Calculated properties

## the gas-phase reaction Al(OtBu)3 + H2O → Al(OH)(OtBu)2 + tBuOH
ωB97M(2)//PBE0-D3(BJ) results
remark: not checked against measurements; the saddle lies below the separated products; the reactants first form a complex; the barrier from the reactants' complex may be much higher
ΔH^‡ at 298 K for one step, referenced to isolated reactants: -57.8 kJ/mol

## the gas-phase reaction BiH2I → BiH + HI
PBE0-D3(BJ)//ωB97M-V results
remark: not checked against measurements; the products need a change of spin
ΔH^‡(298 K), single step: 126.1 kJ/mol

## the gas-phase reaction HfCp2Cl2 + SiH3OH → Hf(OSiH3)Cp2Cl + HCl, second reactant: a molecular model of a lone silanol, in its smallest model; surface modeled: silica
PW6B95-D3(BJ)//ωB97X-D3(BJ) results
remark: not checked against measurements; the saddle lies below the separated products
Δ‡H at 298 K (singlet PES, referenced to separated reactants): 4.0 kJ/mol

## gas-phase reaction SiCl3(NHEt) → SiCl3(NH2) + C2H4
PBE0-D3(BJ) results
remark: not checked against measurements
ΔH^‡(298 K), single step: 300.7 kJ/mol
single-step entropy of the transition state relative to the reactants at 298 K and 1 bar: -1 J/(mol K)

## gas-phase ligand-exchange reaction B(CH3)3 + SiH2Cl2 → BCl(CH3)2 + SiH2ClCH3
PBE0-D3(BJ)//ωB97X-D3(BJ) results
remark: not checked against measurements
Δ‡H at 298 K (singlet PES, referenced to separated reactants): 148.8 kJ/mol

## gas-phase reaction WF6 + B(OH)(OSiH3)2 → W(OB(OSiH3)2)F5 + HF, second reactant: a molecular model of boron's hydroxyl; surface modeled: silica
PBE0-D3(BJ)//ωB97X-D3(BJ) results
remark: not checked against measurements
Δ‡H at 298 K (singlet PES, referenced to separated reactants): 80.2 kJ/mol

## gas-phase reaction ZnHF → Zn + HF
ωB97M-V//PBE0-D3(BJ) results
remark: not checked against measurements
ΔH^‡(298 K), single step: 281.7 kJ/mol
ΔG^‡ for one step at 298 K, 1 bar: 276 kJ/mol
ΔG^‡ for one step at 500 K, 1 bar: 273 kJ/mol
ΔG^‡ for one step at 700 K, 1 bar: 270 kJ/mol

## gas-phase reaction SiMe3(OMe) + H2O → SiMe2(OH)(OMe) + CH4
r²SCAN-D4//PBE0-D3(BJ) results
remark: not checked against measurements; the barrier from the reactants' complex may be much higher
ΔH^‡ at 298 K for one step, referenced to isolated reactants: 166.1 kJ/mol